Computed values

We ran r²SCAN on tetragonal Hf₃Ag in P4/mmm (remark: doubtful) and found that its mean magnitude of the group velocity on the Fermi surface is 2.612 10⁵ m/s.